DFT results

Within GFN1-xTB (tight binding), NbMoS₄ (space group Pmma, no. 51) (at 2 GPa) is found to have a density of states within about 0.4 eV of the Fermi level of 0.565 states/eV per atom.